{"compound": "gas-phase dissociative ionization e⁻ + Y(NH2)(OiPr)2 → Y(OiPr)2 + NH2⁺ + 2 e⁻", "method": "PBE0-D3(BJ)//ωB97X-D3(BJ)", "remark": "not checked against measurements", "Eth (thermochemical, 0 K) [eV]": 14.95}
{"compound": "reaction PtF₆* → PtF₅* + F* on Si-terminated PtSi(011) (axes b < a < c) precovered with 5.7 Cl per nm²", "system": "cell cross-section 1.58 nm^2", "method": "RPBE//rev-vdW-DF2", "remark": "the surface itself rearranges; the layer rearranges into a higher form than its reference, and a lower one may exist; an adsorbed state may be short-lived; no saddle, as the path falls straight to the products; further bonds break past the saddle", "maximum energy along the proposed reaction path, relative to the adsorbed reactant [eV]": 0.23}
{"compound": "single In adatom at a square-microfacet (A-type) step on the Pd(111) surface", "method": "GGA-PBEsol", "remark": "the same calculation in r2SCAN+rVV10 missed its lab check on barriers", "terrace hopping barrier, upper terrace [eV]": 0.095, "Ea for hopping along the step foot [eV]": 0.340, "step-down diffusion barrier via the hopping mechanism, relative to the upper-edge site [eV]": 0.384, "Ehrlich–Schwoebel barrier for hopping (step-descent saddle energy minus terrace saddle energy) [eV]": 0.373, "push-out barrier for step descent, from the upper edge [eV]": 0.479, "ESB for descent by exchange (descent transition state relative to terrace transition state) [eV]": 0.468}
{"compound": "cubic yttrium oxide", "space_group": "Ia3̄", "system": "Hf–Al defect pair (Hf_Y–Al_Y), charge 0, spin 1/2, on the Y site with 6 O at a mean 2.28 Å and the Y site with 6 O at a mean 2.28 Å, about C1 symmetry, nucleus: Al with 4 O at 1.81 to 1.88 Å, part of the defect, 3.37 Å from the atom with the most spin", "method": "PBEsol on HSE06 geometries", "remark": "the isotropic part lacks core polarization", "isotropic ²⁷Al HFCC [MHz]": 23.3, "²⁷Al anisotropic hyperfine constant b (A∥ = a + 2b) [MHz]": 0.38}
{"compound": "amorphous oxide of Ga and Zn in the atomic ratio 5:1", "system": "12 O atoms (those within 4 Å of the defect) at interstitial H (charge -1; as H on metal; nearest metals Ga at 1.6 Å, Ga at 2.7 Å, Ga at 3.2 Å, Ga at 3.2 Å and Zn at 3.4 Å)", "method": "r²SCAN", "remark": "not checked against measurements; a learned potential made the glass; usually not the lowest form at this charge; includes a lasting rearrangement of the glass; without the cell's charged background, about 0.2 eV higher per unit of positive charge", "mean O 1s binding energy shift in the initial-state approximation, relative to the same atoms without the defect [eV]": -0.19}
{"compound": "Tc + Re system (two neutral atoms in free space)", "system": "state: lowest found, energy reference: free atoms", "method": "scalar-relativistic PBE0", "remark": "not checked against measurements; lacks spin-orbit coupling, which matters here", "interaction potential at an internuclear distance of 1.8 Å [eV]": -1.253, "interaction potential at an internuclear distance of 2 Å [eV]": -2.131}
{"compound": "interstitial H near the nitrided SiO₂/4H-SiC(112̄0) interface", "system": "on the a-SiO₂ side, 1.4 Å from interface 1, bonds: 1 N at charge +1, 1 Si at charge -1", "method": "r²SCAN", "remark": "one site in one model; the H stays a proton, with its electrons on the stack's own atoms; its depth differs with its charge; the same calculation in HSE06 missed its lab check", "disproportionation energy U_eff for 2 D^q → D^(q+1) + D^(q−1), q = 0 [eV]": -1.61}
{"compound": "amorphous Al2O3 with 7.2 OH per nm²", "system": "C atom (bonded to 3 H and C) of intact adsorbed BuPO3H2, coverage 0.45 per nm²", "method": "HSE06 ΔSCF on r2SCAN+rVV10 geometries", "remark": "its lab check passed, but had no case like this; one small patch, and a learned potential made the glass; the surface is metastable, as it has a lower form", "BE(C 1s) relative to E_vac of the surface prior to adsorption (single-line experimental calibration) [eV]": 289.88}
{"compound": "HZO", "space_group": "Pc", "system": "Y–N defect pair (Y_Hf–N_O), polar orthorhombic phase, alternating Hf/Zr (001) layers, charge state +2, O site coordinated by 2 Zr (2.04–2.16 Å) and 1 Hf (2.13 Å)", "method": "r²SCAN", "remark": "such values missed their lab check", "initial-state O 1s core-level binding-energy shift relative to the perfect crystal (single atom 2.3 Å from the defect center, lower value of the 2 inequivalent sites at that distance) [eV]": 0.42, "initial-state O 1s core-level binding energy shift relative to the pristine crystal for an atom 2.3 Å from the defect center (higher value of 2 inequivalent site types at that distance) [eV]": 2.70, "initial-state O 1s BE shift vs. pristine bulk (one atom, 2.5 Å from defect center) [eV]": 0.07, "initial-state O 1s BE shift vs. pristine bulk (one atom, 2.6 Å from defect center) [eV]": 0.58, "initial-state O 1s BE shift vs. pristine bulk (one atom, 2.7 Å from defect center) [eV]": 0.03, "initial-state O 1s BE shift vs. pristine bulk (one atom, 2.8 Å from defect center) [eV]": 2.62}
{"compound": "non-crystalline In–Ga–Zn oxide with [In]:[Ga]:[Zn] = 1:2:1", "system": "O atom (bonded to 2 In and 2 Ga; to 2 In and 1 Ga without the defect; 3.05 Å from the defect) at an O vacancy with two H 2.2 and 4.7 Å away (charge +2; as one H on metal and a hydroxyl; the missing O was bonded to 2 In, 1 Ga and 1 Zn; the metals nearest to the vacant site are Zn at 2.0 Å, Ga at 2.1 Å, In at 2.5 Å, In at 2.9 Å and Ga at 3.2 Å)", "method": "r²SCAN", "remark": "such values missed their lab check; a learned potential made the glass", "nuclear quadrupole coupling constant C_Q of ¹⁷O [MHz]": -3.46, "EFG tensor asymmetry": 0.23}
{"compound": "pristine Ag(111)", "system": "ordered monolayer of the sulfonic acid C18H38O3S (R-SO3H → RSO3* + ½ H2, R = octadecyl), 4.63 molecules per square nanometre, with 1 in the computational cell", "method": "rev-vdW-DF2", "remark": "this kind of calculation missed its lab check; such changes were mostly too negative", "work function shift ΔΦ on coating [eV]": -1.10}
{"compound": "oxygen vacancy near the interface between amorphous Al₂O₃ and ZnO(112̄0)", "system": "5.3 Å from interface 1 in a-Al₂O₃, coordinated by 3 Al", "method": "HSE", "remark": "one site in one model", "net spin moment, q = +2 [μ_B]": 0.00, "shortest Al-Al distance across the vacancy in charge state +2 [Å]": 3.32}
{"compound": "ligand redistribution Ti(CH₃)Cl₃(g) + SiH₂I₂(g) → Ti(CH₃)Cl₂I(g) + SiH₂ClI(g)", "method": "transition-state theory with Eckart tunneling on r2SCAN-D4//ωB97X-D3(BJ)", "remark": "not checked against measurements", "log₁₀ of the rate coefficient in cm³ molecule⁻¹ s⁻¹ at 100 °C in the high-pressure limit": -28.7, "log₁₀ of the rate coefficient in cm³ molecule⁻¹ s⁻¹ at 200 °C in the high-pressure limit": -25.9, "log₁₀ of the rate coefficient in cm³ molecule⁻¹ s⁻¹ at 300 °C in the high-pressure limit": -24.0, "log₁₀ of the rate coefficient in cm³ molecule⁻¹ s⁻¹ at 400 °C in the high-pressure limit": -22.7}
{"compound": "intermediate in the aqueous cleavage of the Si-O bond of Si(OH)3-OAs(OH)2 (a cluster model of arsenic-doped oxide) by F⁻ with NH4⁺", "system": "3 further explicit waters, etchant at 1 mol/L, its parts already together, associative path; at this point: adduct", "method": "ωB97M-V/SMD//B3LYP-D4", "Wiberg bond order between the central Si and the leaving O": 0.56, "IAO charge on the central Si atom [e]": 1.89, "net atomic charge of the leaving O from IAO population analysis [e]": -0.95, "bond order (Wiberg) of the new Si–F linkage": 0.48}
{"compound": "a-SiO₂ with 2.1 OSiMe3/nm² and 2.1 OH/nm²", "system": "etch step (*O)3Si(OSi(CH3)3) + HF(g) + HF(g) → (*O)2SiF(OSi(CH3)3) + *OH + HF(g) (HF breaking the Si-O back bond, with a second HF as the proton's relay), at the Si atom initially coordinated to four O atoms at 1.60, 1.60, 1.66 and 1.66 Å, breaking the 1.66 Å bond, 1.45 nm² supercell", "method": "HSE06-D3(BJ)//r2SCAN+rVV10 with a CCSD(T) cluster correction", "remark": "not checked against measurements; one patch of a glass that a learned potential made; one site of one small amorphous model; the reference surface relaxed to a lower form", "total adsorption energy of the two co-adsorbed reactants (negative for exothermic adsorption) [eV]": -0.87, "ΣE(isolated products) − ΣE(isolated reactants) [eV]": -0.76, "reaction energy ΔEr (free reactants to adsorbed products, desorption excluded) [eV]": -1.25}
{"compound": "ligand redistribution WH₂(O)F₂(g) + SiH₄(g) → WH₃(O)F(g) + SiH₃F(g)", "method": "CCSD(T)//ωB97X-D3(BJ)", "remark": "not checked against measurements", "298 K reaction enthalpy [kJ mol⁻¹]": -40.0}